Compound	Symmetry	System	Theory	Result
CdZnTe2	Cm	interstitial Cd	HSE06	(2+/+) level relative to the valence band maximum 0.84 eV; (2+/+) level's depth below the conduction band minimum 1.00 eV; (+/0) level relative to the valence band maximum 1.11 eV; (+/0) level's depth below the conduction band minimum 0.73 eV
V4Al2O9(100) surface	C2/c	outermost layer Al2O3, subsurface O, from the bulk band edges	r2SCAN+U	ionization potential (IP) 5.82 eV